Computed values

Within GGA-PBEsol, Mo on Al's site in α-Al2O3 (R-3c) (neutral, 3 unpaired electrons) is found to have a distance from Mo to O (the 3 nearest O) of 2.03 Å, a stretching force constant between Mo and O (the 3 nearest O) of 12.4 eV/Å², a distance from Mo to O (the 4th to 6th nearest O) of 2.08 Å and a stretching force constant between Mo and O (the 4th to 6th nearest O) of 9.0 eV/Å².